methylated amorphous SiO2 (a model of SiOCH), with 2.8 Si-CH3 and 1.4 OH per nm², full inhibitor layer of aniline (bound by aniline → C6H6N* + H*, opening a bond of the surface), 1.45 nm² cell, 4.1 molecules per nm² / HSE06-D3(BJ)//r2SCAN+rVV10 (remark: r2SCAN+rVV10 missed its lab check on layers' densities and losses; one patch of a glass that a learned potential made; sensitive to the site; the layer with a gap isn't in its best packing; the slab may have a lower form; this layer may not form) / ΔE_r of re-attaching the weakest-held molecule -0.55 eV